Calculated properties

According to a mean-field microkinetic model on r2SCAN+rVV10//rev-vdW-DF2 (worse than guessing on published processes), thermal ALD of Al3Ti on Al-terminated Al3Ti(110) from TiBr4, then AlH3(N(CH3)3) (doses: 10 Pa for 2 s then 100 Pa for 10 s, with 5 s purges) (remark: this model missed its lab check; some by-products' volatility is assumed; saturation is unsure, as dense layers rebuild the surface; the cycles deposit an excess of the co-reactant's metal, off the film's composition, with solid TiN favoured; the amount may depend on the film's assumed reach; the co-reactant alone keeps depositing its own metal; not yet steady) has a net Ti growth per cycle (300 °C) of 0.68 atoms/nm².